When cubic AcAs (space group Fm-3m) (temperature: 300) is calculated with derived from AMSET without the carriers' screening of phonons (r²SCAN's bands fitted to HSE06's, with spin-orbit coupling), and from the phonons' Boltzmann equation (r²SCAN+rVV10), the maximum n-type thermoelectric figure of merit at 600 K (κ<sub>L</sub> scaled from 300 K) is 0.18. When a (001) slab of tetragonal CaIn<sub>5</sub>Pb<sub>2</sub> (space group P4/mmm) is calculated with GGA-PBEsol, the electron work function is 3.76 eV. We ran full matrix elements in PBEsol, on HSE06's bands on cubic CaPo (space group Fm-3m) (carriers: electrons) and found that its electron mobility μ<sub>e</sub> (full matrix elements) is 120 cm²/Vs. We ran GGA-PBEsol on B33 NiZr (space group Cmcm) and found that its bulk modulus B<sub>0</sub> is 152 GPa. We ran r²SCAN+D4 on rhombohedral P<sub>3</sub>Te<sub>2</sub>W<sub>4</sub> (space group R3m) and found that its mean atomic volume is 17.8 A^3/atom. We ran r²SCAN+rVV10 on In4SeS3 (space group P63/mmc) and found that its mean atomic volume is 27.3 A^3/atom. We ran r²SCAN+U, with HSE06's ε∞ on CaFe3Ti4O12 (space group R3) and found that its highest phonon frequency at Γ with the non-analytical term correction is 785 cm-1 and its greatest of the three principal refractive indices is 2.41. We ran Boltzmann equation in PET-OMat, on a structure that the potential relaxed and DFT didn't on KCuMo2O4 (space group P-3m1) (temperature: 300) and found that its relative weight of the Wigner coherence term in κ<sub>lat</sub> at 300 K (BTE with an ML interatomic potential) is 0.97 %, its fractional four-phonon scattering rate Γ<sub>4</sub>/Γ<sub>tot</sub> of heat-carrying phonons at 300 K from the Boltzmann transport equation (BTE) using an ML interatomic potential is 7.5 %, its phonon mean free path at which the normalized cumulative κ<sub>L</sub> reaches 0.5 (BTE with an MLFF, T = 300 K) is 35.5 nm, its lattice contribution to the a-axis thermal conductivity at 300 K (MLFF + BTE) is 20.78 W/(m·K), its MLIP-BTE κ<sub>l</sub> ∥ b at 300 K is 20.78 W/(m·K) and its c-axis lattice thermal conductivity at 300 K from the Boltzmann transport equation with a machine-learned potential is 7.26 W/(m·K). We ran PBE0 on monoclinic AlC<sub>4</sub>N<sub>14</sub>NaOSi<sub>6</sub> (space group P2<sub>1</sub>) and found that its total (electronic + ionic) dielectric constant is 5.9. We ran r²SCAN+rVV10 on GaAl4As5 (space group P3m1) (temperature: 300, grain: 1000) and found that its lattice contribution to the thermal conductivity at 300 K, maximized over direction (Boltzmann equation, r2SCAN functional) is 53.78 W/(m·K), its r2SCAN-BTE orientationally averaged lattice thermal conductivity at 300 K in the isotopically pure limit is 45.96 W/(m·K), its four-phonon scattering rate of heat-carrying phonons normalized to their total rate at 300 K (Boltzmann equation, r2SCAN functional) is 12.5 %, its phonon mean-free-path at a normalised accumulated thermal conductivity of 0.5 at 300 K (Peierls–Boltzmann equation, r²SCAN) is 193.6 nm, its κ<sub>lat</sub> along the a axis at 300 K from the phonon Boltzmann equation in r2SCAN is 53.78 W/(m·K) and its b-axis κ<sub>l</sub> at T = 300 K obtained by solving the BTE with the r²SCAN functional is 53.78 W/(m·K). We ran HSE06 on trigonal AlLuO<sub>6</sub>Te (space group P312) and found that its net magnetization is 0.00 Bohr magnetons per atom. We ran r²SCAN on orthorhombic Ge<sub>2</sub>Sc (space group Cmcm) (spin-orbit: if heavy) and found that its logarithmic average phonon frequency ω<sub>log</sub> in r2SCAN, including any spin-orbit correction is 16.7 meV, its clean-limit London penetration depth (r2SCAN, with any spin-orbit correction) is 43 nm, its clean-limit coherence length (r2SCAN, with any SOC correction) is 565 nm, its spread of the SC gap Δ(k) over the FS (r2SCAN, incl. any SOC correction) is 43 % and its λ⟨ω²⟩ (r2SCAN, with any SOC correction) is 187 meV². We ran r²SCAN+U on orthorhombic O<sub>4</sub>RhV (space group Cmcm) and found that its crystal density is 5.02 g/cc and its decomposition energy ΔE<sub>d</sub> (compound minus competing phases) is -25 meV per atom. We ran r²SCAN+U on tetragonal FeO<sub>4</sub>Sr (space group I4<sub>1</sub>/a) and found that its theoretical band gap is 1.72 eV. We ran Boltzmann transport at a constant relaxation time (r²SCAN's bands fitted to HSE06's, with spin-orbit coupling) on tetragonal ordered Cd<sub>0.5</sub>Zn<sub>0.5</sub>As<sub>2</sub> (space group P4<sub>1</sub>) (temperature: 900, bands: hse06, doping: 19) and found that its thermopower at 900 K for 10¹⁹ cm⁻³ hole doping within the constant scattering time approximation is 486 μV K⁻¹, its transport effective mass at a hole density of 10¹⁹ cm⁻³ and 900 K is 1.53 mₑ, its p-type complexity factor N<sub>v</sub>*K* at 900 K and p = 10¹⁹ cm⁻³ is 0.9, its maximum p-type power factor at 900 K (τ = 10 fs) is 19.6 μW/(cm K²), its (S²σ)_max for hole doping along the highest-PF axis (CRTA, τ = 10 fs, T = 900 K) is 24.2 μW/(cm K²) and its ratio of the maximum p-type power factor along the best axis to the worst-axis power factor at the same carrier concentration and 900 K is 1.4. When Mg2CoGaGe2 (space group P-4m2) is calculated with r²SCAN, the formation energy per atom is -0.10 eV per atom. We ran r²SCAN on monoclinic Ag<sub>2</sub>O<sub>3</sub>Si (space group P2<sub>1</sub>/c) (temperature: 300) and found that its c-axis phonon thermal conductivity κ<sub>ph</sub> at T = 300 K (Boltzmann transport equation, r²SCAN meta-GGA) is 1.22 W/(m·K). When orthorhombic Bi<sub>2</sub>O<sub>13</sub>Pb<sub>2</sub>Ti<sub>4</sub> (space group Imm2) is calculated with HSE06 (remark: without LO-TO splitting), the top zone-centre optical mode is 841 cm-1. When tetragonal Cd<sub>2</sub>OSc<sub>2</sub> (space group P4/nmm) is calculated with r²SCAN+rVV10, the modulus of rigidity (G) is 33 GPa and the Young's modulus is 87 GPa. We ran HSE06, on the structure from r²SCAN+rVV10 on tetragonal BiIn<sub>2</sub>Te<sub>4</sub> (space group I4/m) and found that its electronic dielectric constant is 10.70. We ran HSE06 on trigonal As<sub>2</sub>CaGaSi<sub>5</sub>Zn (space group P-3m1) and found that its theoretical minimum direct band gap is 1.41 eV. We ran GGA-PBEsol on trigonal N<sub>2</sub>SY<sub>3</sub> (space group P-3m1) and found that its theoretical band gap is 0.00 eV. We ran r²SCAN on CaNd3Sc4Te8 (space group R-3m) and found that its mean atomic volume is 28.7 A^3/atom. We ran r²SCAN on a (201) slab of tetragonal BNi<sub>4</sub>Si (space group P4/nbm) (non-spin-polarized) and found that its E<sub>surf</sub> is 2.30 J m-2. When ZnBe3Te4 (space group P-43m) is calculated with DD-r²SCANH with spin-orbit coupling, the E<sub>g</sub>^dir − E<sub>g</sub> (DD-r2SCANH) is 0.00 eV. We ran r²SCAN on monoclinic GdLuO<sub>4</sub> (space group Cm) (temperature: 300) (remark: without scattering by spins) and found that its lattice contribution to the thermal conductivity at 300 K, maximized over direction (Boltzmann equation, r2SCAN functional) is 16.02 W/(m·K), its r2SCAN-BTE orientationally averaged lattice thermal conductivity at 300 K in the isotopically pure limit is 14.88 W/(m·K), its κ<sub>lat</sub> along the a axis at 300 K from the phonon Boltzmann equation in r2SCAN is 15.54 W/(m·K), its b-axis κ<sub>l</sub> at T = 300 K obtained by solving the BTE with the r²SCAN functional is 15.39 W/(m·K) and its c-axis phonon thermal conductivity κ<sub>ph</sub> at T = 300 K (Boltzmann transport equation, r²SCAN meta-GGA) is 13.24 W/(m·K). When cubic Bi<sub>6</sub>Br<sub>2</sub>LaSr<sub>7</sub> (space group Fm-3m) is calculated with r²SCAN+rVV10, the decomposition energy ΔE<sub>d</sub> (compound minus competing phases) is 86 meV per atom. We ran HSE06 on NbP2S8 (space group P-4n2) and found that its theoretical minimum direct band gap is 2.57 eV, its crystal density is 2.37 g/cc and its decomposition energy ΔE<sub>d</sub> (compound minus competing phases) is 12 meV per atom. We ran r²SCAN+rVV10 on tetragonal Al<sub>2</sub>La<sub>3</sub>O<sub>7</sub> (space group I4/mmm) and found that its net magnetization is 0.00 Bohr magnetons per atom. When monoclinic B<sub>2</sub>Cs<sub>3</sub>O<sub>6</sub>Sc (space group P2<sub>1</sub>/c) is calculated with r²SCAN, the bulk modulus B<sub>0</sub> is 24 GPa. We ran r²SCAN on rhombohedral Al<sub>3</sub>Ga<sub>9</sub>La<sub>3</sub>O<sub>48</sub>SbSc<sub>7</sub>Y<sub>9</sub> (space group R3) and found that its crystal density is 5.21 g/cc and its cohesive energy E<sub>c</sub> is 6.41 eV per atom. We ran HSE06 on trigonal Mo<sub>2</sub>S<sub>2</sub>Se<sub>4</sub>Si (space group P-3m1) and found that its theoretical band gap is 0.72 eV.